Simulation summary

When Co<sub>8</sub>PdRu (space group P2/m) (SL with (m, n) = (1, 1)) is calculated with DFT (r2SCAN) (remark: doubtful: it includes the strain energy of another functional's geometry), the heat of formation is 0.08 eV atom⁻¹.